When RbNaSiS3 in P-1 is calculated with r²SCAN+rVV10, the average QTAIM charge of Rb is 0.83 e, the average QTAIM charge of Na is 0.87 e, the average QTAIM charge of Si is 2.69 e and the average QTAIM charge of S is -1.46 e.

When Tl3Fe2Se4 in C2/m is calculated with r²SCAN+rVV10, the average QTAIM charge of Tl is 0.54 e, the average QTAIM charge of Fe is 0.89 e and the average QTAIM charge of Se is -0.85 e.

When Fe2MnSb in Fm-3m is calculated with r²SCAN, the average QTAIM charge of Fe is -0.06 e, the average QTAIM charge of Mn is 0.46 e and the average QTAIM charge of Sb is -0.34 e.

When Ag3 Ca2 Zn2 in C2/m, No. 12 is calculated with r²SCAN, the average QTAIM charge of Ca is 1.37 e, the average QTAIM charge of Ag is -0.70 e and the average QTAIM charge of Zn is -0.32 e.

We ran r²SCAN+rVV10 on Sn6PTe3Se2 in C2/m and found that its average QTAIM charge of Sn is 0.79 e, its average QTAIM charge of P is -0.99 e, its average QTAIM charge of Te is -0.66 e and its average QTAIM charge of Se is -0.87 e.

We ran r²SCAN on K2 Lu1 O8 Rb1 V2 in P-3m1, No. 164 and found that its average QTAIM charge of Rb is 0.89 e, its average QTAIM charge of K is 0.86 e, its average QTAIM charge of Lu is 2.25 e, its average QTAIM charge of V is 2.24 e and its average QTAIM charge of O is -1.17 e.

When Y2Ni3CuAl4 in P-4m2 is calculated with r²SCAN, the average QTAIM charge of Y is 1.72 e, the average QTAIM charge of Ni is -2.36 e, the average QTAIM charge of Cu is -1.49 e and the average QTAIM charge of Al is 1.28 e.

When S3 Sc8 Se4 Si1 in R-3m, No. 166 is calculated with r²SCAN, the average QTAIM charge of Sc is 1.61 e, the average QTAIM charge of Si is -2.06 e, the average QTAIM charge of Se is -1.45 e and the average QTAIM charge of S is -1.67 e.

When Mo1 Pd1 Zr2 in P4/mmm, No. 123 is calculated with r²SCAN, the average QTAIM charge of Zr is 1.31 e, the average QTAIM charge of Mo is -1.06 e and the average QTAIM charge of Pd is -1.56 e.

When Co1 F4 Tl2 in C2/m, No. 12 is calculated with r²SCAN+U, the average QTAIM charge of Tl is 0.86 e, the average QTAIM charge of Co is 1.53 e and the average QTAIM charge of F is -0.81 e.

We ran r²SCAN on Cr5 Mo11 in Pm, No. 6 and found that its average QTAIM charge of Mo is -0.12 e and its average QTAIM charge of Cr is 0.25 e.

We ran r²SCAN on Ge4 Na3 Pt4 in I-43m, No. 217 and found that its average QTAIM charge of Na is 0.84 e, its average QTAIM charge of Pt is -1.01 e and its average QTAIM charge of Ge is 0.38 e.

When Fe5 Mn1 V6 in Immm, No. 71 is calculated with r²SCAN, the average QTAIM charge of V is 0.76 e, the average QTAIM charge of Mn is -0.59 e and the average QTAIM charge of Fe is -0.79 e.

We ran r²SCAN on Ac1 O20 Pa9 in P-1, No. 2 and found that its average QTAIM charge of Ac is 2.25 e, its average QTAIM charge of Pa is 2.73 e and its average QTAIM charge of O is -1.34 e.

When Ba4 O3 in P-43m, No. 215 is calculated with r²SCAN+rVV10, the average QTAIM charge of Ba is 1.18 e and the average QTAIM charge of O is -1.48 e.

When Ag8 Sc1 Zn4 in I4/mmm, No. 139 is calculated with r²SCAN, the average QTAIM charge of Sc is 1.62 e, the average QTAIM charge of Ag is -0.29 e and the average QTAIM charge of Zn is 0.17 e.